At the PW6B95-D3(BJ)//ωB97X-D3(BJ) level, the ligand redistribution HfHF₃(g) + SiH₄(g) → HfH₂F₂(g) + SiH₃F(g) (remark: not checked against measurements) shows a reaction enthalpy at 298 K of 108.0 kJ/mol. According to r2SCAN-D4//ωB97X-D3(BJ), the reaction of B(CH₃)₂(OCH₃) with CH₃OH to form B(CH₃)(OCH₃)₂ and CH₄ in the gas phase has a reaction enthalpy at 298 K of -139.3 kJ/mol. At the CCSD(T)//ωB97X-D3(BJ) level, the reaction of WO(OH)F₃ with H₂O to form WO(OH)₂F₂ and HF in the gas phase (remark: the same calculation in ωB97M-V missed its lab check on transition metals' reaction enthalpies) shows a reaction enthalpy at 298 K of 22.5 kJ/mol. At the PBE0-D3(BJ)//ωB97X-D3(BJ) level, the reaction of SiH₂Br₂ with H₂ to form SiH₃Br and HBr in the gas phase shows a reaction enthalpy at 298 K of 75.7 kJ/mol. At the PW6B95-D3(BJ)//ωB97X-D3(BJ) level, the gas-phase reaction Ru(EtCp)(dmpd) + SiH(NH2)3 → RuH(EtCp) + Si(NH2)3(CH(C(CH2)(CH3))2) (second reactant: a molecular model of a hydride on nitride; surface modeled: silicon nitride; dmpd: 2,4-dimethylpentadienyl) (remark: not checked against measurements) shows a reaction enthalpy at 298 K of 292.8 kJ/mol. At the r2SCAN-D4//ωB97X-D3(BJ) level, the ligand redistribution NiCl₂(g) + SiH₂Cl₂(g) → NiHCl(g) + SiHCl₃(g) (remark: not checked against measurements) shows a reaction enthalpy at 298 K of 62.6 kJ/mol. At the r2SCAN-D4//ωB97X-D3(BJ) level, the gas-phase protolysis Pt(MeCp)(CH3)3 + HBr → Pt(MeCp)(CH3)2Br + CH4 (remark: the same calculation in ωB97M-V missed its lab check on transition metals' reaction enthalpies) shows a reaction enthalpy at 298 K of -102.6 kJ/mol. According to r2SCAN-D4//ωB97X-D3(BJ), the gas-phase reaction between Si(CH₃)₄ and SiF₂ yielding the insertion product CH₃Si(CH₃)₂SiF₂CH₃ has a reaction enthalpy at 298 K of -152.7 kJ/mol. According to PBE0-D3(BJ)//ωB97X-D3(BJ), the gas-phase reaction of the precursor Pt(CH₃)₂(cod) with the co-reactant GeH₄, giving PtH(GeH₃)(CH₃)₂(cod) by oxidative addition (cod: 1,5-cyclooctadiene) (remark: the same calculation in ωB97M-V missed its lab check on transition metals' reaction enthalpies; the path may end in a higher isomer of the product) has a reaction enthalpy at 298 K of 11.7 kJ/mol. According to PBE0-D3(BJ)//ωB97X-D3(BJ), the formation of RhH(CH₂CHCH₂)(SH)(CO) from Rh(CH₂CHCH₂)(CO) and H₂S by gas-phase oxidative addition (remark: the same calculation in ωB97M-V missed its lab check on transition metals' reaction enthalpies) has a reaction enthalpy at 298 K of -95.9 kJ/mol. According to r2SCAN-D4//ωB97X-D3(BJ), the reaction of SiHClI₂ with HI to form SiHI₃ and HCl in the gas phase has a reaction enthalpy at 298 K of 14.9 kJ/mol. At the ωB97M-V//ωB97X-D3(BJ) level, the gas-phase ligand exchange Pt(acac)2 + AlI3 → Pt(acac)I + Al(acac)I2 (acac: acetylacetonate) (remark: not checked against measurements) shows a reaction enthalpy at 298 K of -68.9 kJ/mol, a Gibbs energy of reaction at 100 °C and 1 bar of -85.0 kJ/mol, a Gibbs energy of reaction at 200 °C and 1 bar of -89.3 kJ/mol, a Gibbs energy of reaction at 300 °C and 1 bar of -93.6 kJ/mol and a Gibbs energy of reaction at 400 °C and 1 bar of -97.9 kJ/mol.